## Ag7Li in Fm-3m, cubic
r2SCAN meta-GGA results
crystal density: 9.28 g/cm3
energy above the convex hull of competing phases: 8 meV/atom
cohesive energy per atom: 2.76 eV/atom
N(E_F): 0.24 per eV per atom

## DyS2 in P4/nmm
r2SCAN meta-GGA results
transparency bandwidth above the lowest plasmon energy: 0.00 eV
bandwidth of hyperbolic dispersion: 1.98 eV
C* value in CIELAB colour space: 45
L*: 72
a*: 7
b*: 45